Calculated properties

Measurements on Mn3Sn (P63/mmc) find a band gap of 0 eV (a metal, no gap). hexagonal Mn₃Sn in P6₃/mmc, No. 194 (spins ferromagnetic) was studied in RPBE, where its theoretical band gap equals 0.00 eV.
tetragonal HgInAlTe₄ in I-4, No. 82 (+2.4% uniaxial strain along [110]) was studied in PBE+D3, where its theoretical band gap equals 1.12 eV.
tetragonal InAlSb₂ in P-4m2, No. 115 (-2.25% biaxial strain in the (001) plane) was studied in GW (G₀W₀@PBE), where its theoretical band gap equals 0.87 eV.
orthorhombic Al₃B₅N₈ in Pmm2, No. 25 was studied in GGA-PBEsol, where its theoretical band gap equals 2.68 eV.
LiZnAuSn in F-43m was studied in r2SCAN+D3(BJ), where its theoretical band gap equals 0.00 eV.
Within PBE0, orthorhombic KScSn₂O₆ in Amm2, No. 38 (at 8 GPa) is found to have a theoretical band gap of 4.41 eV.
Within B3PW91, hexagonal WMoSe₂Te₂ in P-6m2, No. 187 is found to have a theoretical band gap of 1.15 eV.
Within HSE, tetragonal Sn₂Ge₂Se₃Te in P4/mmm, No. 123 (at 1 GPa) is found to have a theoretical band gap of 0.00 eV.
In experiments on SrSnO3 (perovskite, Pnma) at ambient pressure, the optical gap is 4.06 eV. Within HSE06@PBE, cubic SrSnO₃ (at 7.5 GPa) is found to have a theoretical band gap of 3.33 eV.
TaNb3N4 in Pmm2 (-3% biaxial strain in the (001) plane) was studied in LDA, where its theoretical band gap equals 0.00 eV.
Within HSE, trigonal Cu₂InGaO₄ in P-3m1, No. 164 (at 6 GPa) is found to have a theoretical band gap of 2.01 eV.
Within RPBE, a two-dimensional structure of InTe is found to have a theoretical band gap of 1.14 eV.